Simulation summary

r2SCAN+rVV10 run on Zn₂AgHf₂ (100) in P4/mbm, 10.0 Å film finished: E_vac − EF = 3.8 eV
SCAN+rVV10 run on La₂Mg (001) in Cmcm, 14.3 Å film (remark: doubtful: the cells may differ in a second way, such as a distortion that only some of them made, so their differences needn't come from the stated change) finished: E_vac − EF = 3.2 eV